First-principles data

Compound, System, Theory, Remark, ¹⁷O quadrupole coupling C_Q (eQV_zz/h) [MHz], Quadrupolar asymmetry
amorphous InGaZnO4 (a-InGaZnO4), "O atom (bonded to 1 In and 2 Ga; 3.85 Å from the defect) at interstitial H (charge -1; as H on metal; nearest metals Zn at 1.6 Å, In at 2.1 Å, Zn at 2.8 Å, In at 3.0 Å and Ga at 3.3 Å)", DFT (r2SCAN), such values missed their lab check; a learned potential made the glass; usually not the lowest form at this charge, 4.98, 0.68